Calculated properties

compound, system, functional, remark, "core-level Cu 2p3/2 binding energy (from the Fermi level, calibrated to one measured line) [eV]", core-level Cu 2p3/2 binding-energy shift (relative to the substrate's own line) [eV], initial-state part of the Cu 2p3/2 shift (relative to the substrate's own line) [eV], final-state (screening) part of the Cu 2p3/2 shift (relative to the substrate's own line) [eV]
clean Cu(111), "surface Cu atom (bonded to 9 Cu, and to O of the adsorbate; 0.1 Å above the adsorbate-free surface's top heavy atom; one of 2 alike) beside the adsorbed product of the step Cu(acac)2 → Cu(acac)* + acac*, surface coverage 1.14 nm⁻²", r2SCAN ΔSCF on r2SCAN+rVV10 geometries, "its lab check passed, but had no case like this; the product may have lower forms", 932.40, -0.41, -0.42, 0.01